- MgMnGe (space group P4/nmm), (100) surface plane, 5.8 Å thick layer: PBE average nearest-neighbor distance 2.556 Å, film thickness (nucleus to nucleus) 4.163 Å, minimum nearest-neighbour distance 2.435 Å
- chalcopyrite BeSiAs₂, selenium substituting for arsenic, substituted fraction x = 1/16: r2SCAN length of lattice vector a 5.355 Å, unit cell dimension c 10.59 Å, ⟨d⟩ from the doped site to its 4 NNs 2.385 Å, volume change per atom -0.011 %
- MoRuAl4 (space group Cmmm), In substituting for Al (next to 9 Al, 2 Mo and 3 Ru), 1 in 24: PBE substitution energy 1.35 eV
- GaAl₂N₃ (space group Cm), neutral hydrogen at an interstitial site, supercell of 24 atoms: r2SCAN+D3(BJ) total spin moment per cell 0.958 Bohr magnetons, maximum site-projected spin moment 0.248 Bohr magnetons